First-principles data

Task: estimate the r2SCAN+rVV10 result for Hf0.25Zr0.75O2:La (Pca2₁, 12.5% cation-site substitution, 3.12% of O sites vacant for charge balance) (cell and ions relaxed to zero stress, single Zr21Hf7La4O62 SQS cell) (remark: not checked against measurements; the polar phase is strongly distorted).
Answer: bulk modulus K (VRH) 195 GPa and shear modulus (Voigt–Reuss–Hill average) 83 GPa